DFT results

We ran rev-vdW-DF2 on SiIOCH3 adsorbed on Si-terminated ZrSi2(021) (axes c < a < b) (remark: this method missed its lab check) and found that its ΔE_form against gas-phase CH4, H2O, SiH4, HI and H2 is -1.51 eV.

We ran RPBE//rev-vdW-DF2 on SiClI adsorbate on Mo5Si3(110), Si-terminated (remark: the same calculation in rev-vdW-DF2 missed its lab check) and found that its formation energy with HCl(g), SiH4(g), HI(g) and H2(g) as reference species is -1.88 eV.

When RhCl(CO) adsorbed on Al/Rh-terminated RhAl(110) precovered with 4.0 Cl per nm² (1.01 nm² cell) is calculated with r2SCAN+rVV10//rev-vdW-DF2 (remark: the same calculation in rev-vdW-DF2 missed its lab check on clean surfaces; the layer rearranges into a higher form than its reference, and a lower one may exist), the formation energy relative to Rh(s), CH4(g), H2O(g), HCl(g) and H2(g) is 0.60 eV and the adsorption energy relative to that on the clean surface (positive = destabilized) is 0.38 eV.

We ran RPBE//rev-vdW-DF2 on Ni(CH3N(CH2)CH2CH2N(CH3)CH3) adsorbed on Al-terminated NiAl(100) (remark: the same calculation in rev-vdW-DF2 missed its lab check) and found that its formation energy w.r.t. Ni(s) + CH4(g) + NH3(g) + H2(g) is 6.17 eV.

When SiH3SiH2SiH2 adsorbed on Co/Si-terminated CoSi(100) precovered with 1.9 ethylcyclopentadienyl groups per square nanometre (1.56 nm² cell) is calculated with rev-vdW-DF2 (remark: this method missed its lab check on clean surfaces), the energy of formation from SiH4(g) and H2(g) is -3.09 eV.

When F_O in amorphous Ga-Zn oxide (Ga:Zn = 1:1) (mean over sites, Fermi level at the conduction band minimum, against ½F2 and ½O2) is calculated with DD-PBE0 (remark: a learned potential made the glass; not checked against measurements), the charged-state formation energy (q = +1) is 0.47 eV.

We ran HISS on a Si vacancy near the interface of SiO2 on Si(001) under 1.5% biaxial tension (2.1 Å into the Si from interface 1, at a site bonded to 4 Si, Fermi level at the VBM of Si, against Si) (remark: one site in one model; the defect moves or rebonds away from this site; includes a wider rearrangement of the stack; its rebonding leaves an atom further out short of a bond; not checked against measurements) and found that its ΔHf (q = -1) is 3.13 eV.

When BH2 adsorbed on Ir(211) precovered with 3.7 B per nm² (1.09 nm² cell) is calculated with RPBE//rev-vdW-DF2 (remark: the same calculation in rev-vdW-DF2 missed its lab check on clean surfaces; an adsorbed state may be short-lived), the energy of formation from BH3(g) and H2(g) is -1.80 eV and the adsorption energy relative to that on the clean surface (positive = destabilized) is 0.21 eV.

When Ta(CH3OH)(CH3O)4(NH2) adsorbed on N-terminated ε-TaN(10-11) is calculated with rev-vdW-DF2 (remark: this method missed its lab check; some starts fell apart, so it may be short-lived), the formation energy relative to Ta(s), CH4(g), H2O(g), NH3(g) and H2(g) is -2.41 eV.

When Zn on Al's site near the interface of amorphous Al2O3 on amorphous InGa3Zn2O8 (0.7 Å into the amorphous Al2O3 from interface 1, at a site bonded to 6 O, Fermi level at the VBM of amorphous InGa3Zn2O8, against hcp Zn and fcc Al) is calculated with HISS (remark: one site in one model; a hybrid's energy for a metal is a doubtful reference; not checked against measurements), the ΔHf (q = 0) is 6.67 eV and the ΔHf (q = -1) is 7.59 eV.

When Al(CH3)Cl adsorbed on the Al/Cu-terminated (001) surface of η2-CuAl, indexed with b < c < a is calculated with rev-vdW-DF2 (remark: this method missed its lab check), the formation energy w.r.t. Al(s) + CH4(g) + HCl(g) + H2(g) is -1.59 eV.

When NH2 adsorbed on Mo(321) precovered with 7.2 Cl per nm² (1.11 nm² cell) is calculated with optB88-vdW//rev-vdW-DF2 (remark: the same calculation in rev-vdW-DF2 missed its lab check on clean surfaces), the energy of formation from NH3(g) and H2(g) is -1.29 eV and the adsorption energy relative to that on the clean surface (positive = destabilized) is 0.46 eV.

When atomic H adsorbed on Rh(111) precovered with 2.5 (MeCp) per nm² (1.57 nm² cell) is calculated with r2SCAN+rVV10//rev-vdW-DF2 (remark: the same calculation in rev-vdW-DF2 missed its lab check on clean surfaces; the slab's lower magnetic state isn't used), the formation energy E_f with respect to gaseous H2 is -0.52 eV.

When S on O's site near the interface of amorphous Al2O3 on monolayer MoS2 (6.6 Å into the amorphous Al2O3 from interface 1, at a site bonded to 3 Al, Fermi level at the VBM of monolayer MoS2, against orthorhombic S8 and O2 molecules) is calculated with HSE06+D3(BJ) (remark: one site in one model; includes a wider rearrangement of the stack; not checked against measurements), the ΔHf (q = +2) is 2.22 eV.

When SiH2Cl adsorbed on the mixed nickel/silicon-terminated (111) face of NiSi already covered with 6.9 chlorine atoms per square nanometer (1.16 nm² cell) is calculated with rev-vdW-DF2 (remark: this method missed its lab check on clean surfaces), the formation energy E_f with respect to gaseous SiH4, HCl and H2 is -1.16 eV and the adsorption energy relative to that on the clean surface (positive = destabilized) is 0.61 eV.

When the CH3CHOH adsorbate on Ru(0001) precovered with acetylacetonate (acac) at an areal density of 2.5 nm⁻² (1.59 nm² cell, acac: acetylacetonate) is calculated with RPBE//rev-vdW-DF2 (remark: the same calculation in rev-vdW-DF2 missed its lab check on clean surfaces), the formation energy E_f with respect to gaseous CH4, H2O and H2 is 2.82 eV.

We ran RPBE//rev-vdW-DF2 on a SiH3SiHSiH3 adsorbate on Si-terminated Mo3Si(110) bearing 7.4 Br atoms nm⁻² (1.35 nm² cell) (remark: the same calculation in rev-vdW-DF2 missed its lab check on clean surfaces; the layer rearranges into a higher form than its reference, and a lower one may exist) and found that its energy of formation from SiH4(g) and H2(g) is 2.34 eV.

We ran r2SCAN on O interstitial in amorphous In-Ga-Zn-O (In:Ga:Zn = 4:1:1) (at a site where it rests at charge 0 as a peroxide ion, with O bonded to Ga at 1.94 Å, Zn at 2.11 Å, In at 2.47 Å, and O bonded to In at 2.25 Å, In at 2.29 Å, Fermi level at the conduction band minimum, against ½O2) (remark: a learned potential made the glass; not checked against measurements, and a related check on crystals missed; a single hole may be bound too weakly; one site in one model) and found that its charged-state formation energy (q = -1) is 0.02 eV.

When CHC/NbSi2(10-12) (Si-terminated, Si precoverage 11.7 nm⁻²) (1.53 nm² cell) is calculated with rev-vdW-DF2 (remark: this method missed its lab check on clean surfaces; the surface itself rearranges; the layer has a lower arrangement that the search missed), the energy of formation from CH4(g) and H2(g) is 3.01 eV and the adsorption energy relative to that on the clean surface (positive = destabilized) is 0.90 eV.

When a neutral Al vacancy in IrAl (space group Pm-3m) is calculated with PBEsol on r2SCAN geometries (remark: not checked against measurements), the formation energy referenced to bulk Al is 1.52 eV.

We ran HISS on H interstitial close to the Si(111)/Si3N4 interface (2.4 Å into the Si from interface 2, bonded to 1 Si at charge +1, bonded to 1 Si at charge -1, Fermi level at the VBM of Si, against H2 molecules) (remark: one site in one model; not checked against measurements) and found that its ΔHf (q = +1) is -0.73 eV, its ΔHf (q = 0) is 1.25 eV and its ΔHf (q = -1) is 2.62 eV.

When Hf(CH3O)(MeCp)2(CH3)(NH) adsorbed on Hf/N-terminated HfN(100) is calculated with optB88-vdW//rev-vdW-DF2 (remark: the same calculation in rev-vdW-DF2 missed its lab check; some starts fell apart, so it may be short-lived), the formation energy relative to Hf(s), CH4(g), H2O(g), NH3(g) and H2(g) is 7.86 eV.

When O interstitial in amorphous In-Ga-Zn-O (In:Ga:Zn = 3:1:2) (at a site where it rests at charge 0 as a peroxide ion, with O bonded to Zn at 1.93 Å, In at 2.44 Å, and O bonded to In at 2.27 Å, In at 2.31 Å, In at 2.32 Å, Fermi level at the conduction band minimum, against ½O2) is calculated with HISS (remark: a learned potential made the glass; not checked against measurements, and a related check on crystals missed; one site in one model; includes a lasting rearrangement of the glass), the charged-state formation energy (q = -2) is -1.82 eV.

We ran r2SCAN+rVV10//rev-vdW-DF2 on SiH3 adsorbed on (112)-oriented, Si-terminated tetragonal WSi2 after prior adsorption of 18.5 W atoms/nm² (1.24 nm² cell) (remark: the same calculation in rev-vdW-DF2 missed its lab check on clean surfaces; an adsorbed state may be short-lived; the layer is metastable) and found that its energy of formation from SiH4(g) and H2(g) is -3.22 eV.